First-principles data

1. interstitial H near the interface of SiO2 on Si(001) under 1.5% biaxial tension, 8.2 Å into the Si from interface 1, bonded to 2 Si at charge +1, bonded to 1 Si at charge -1: HSE06 (remark: one site in one model; a metastable level; this method missed its lab check) energy of the +1/0 charge transition level above the valence-band maximum of silicon 0.71 eV, Ec − E(+1/0), Si 0.17 eV, (+1/0) charge transition level above the VBM of amorphous SiO₂ 4.21 eV, (+1/0) charge transition level below the CBM of amorphous SiO₂ 3.27 eV, energy of the 0/-1 charge transition level above the valence-band maximum of silicon 0.67 eV, Ec − E(0/-1), Si 0.21 eV
2. interstitial H near the Si₃N₄/Si(111) interface, 3.3 Å inside a-Si₃N₄ from interface 1, coordinated by 1 N (q = +1) or 1 Si (q = -1): TASK (remark: one site in one model; the same calculation in HSE06 missed its lab check) energy of the +1/-1 charge transition level above the valence-band maximum of silicon 0.81 eV
3. interstitial H near the interfaces of the Si(110)/SiO₂/HfO₂ stack, 0.1 Å into the amorphous SiO2 from interface 3, the second interface of SiO2 with HfO2, bonded to 1 O at charge +1, bonded to 2 Hf at charge -1: HSE06 (remark: one site in one model; one charge is only metastable; this method missed its lab check) energy of the 0/-1 charge transition level above the valence-band maximum of silicon -0.24 eV, Ec − E(0/-1), Si 1.36 eV, (0/-1) charge transition level above the VBM of amorphous HfO₂ 2.35 eV, (0/-1) charge transition level below the CBM of amorphous HfO₂ 3.20 eV, (0/-1) charge transition level above the VBM of amorphous SiO₂ 3.01 eV, (0/-1) charge transition level below the CBM of amorphous SiO₂ 4.46 eV
4. O vacancy with added H near the Si₄O₅N₂/Si(001) interface, in the amorphous Si₄O₅N₂, 0.3 Å away from interface 1: HSE06 (remark: one site in one model; its depth differs with its charge; this method missed its lab check) energy of the 0/-1 charge transition level above the valence-band maximum of silicon 0.96 eV